Simulation summary

| crystal | symmetry | theory | volume [A^3/atom] |
|---|---|---|---|
| cesium potassium plutonium bromide CsKPuBr$_{6}$ | P-31c | r2SCAN+rVV10 | 42.4 |
| tetragonal RbK2PtO4 | I-4m2 | r²SCAN | 18.4 |